First-principles data

A vacancy of As next to interstitial H in zinc-blende GaAs (F-43m) (charge +1, spin 1/2, about Cs symmetry, nucleus: As with 4 Ga at 2.44 to 2.46 Å, 2.46 Å from the atom with the most spin) was studied in r2SCAN on HSE06 geometries (remark: this charge is never the stable one), where its ⁷⁵As nuclear quadrupole coupling constant equals 17.8 MHz and its integrated spin magnetization in the atom's Voronoi volume equals 0.071 electrons.